{"compound": "CuMg4Sc4Zn", "space_group": "No. 65", "method": "r²SCAN", "density of states within about 0.4 eV of the Fermi level [states/eV per atom]": 0.827, "highest zone-centre vibration of the computed cell [cm⁻¹]": 267.6}
{"compound": "Hg7Se5Te2", "space_group": "No. 166", "method": "WC", "remark": "doubtful", "density of states within about 0.4 eV of the Fermi level [states/eV per atom]": 0.435}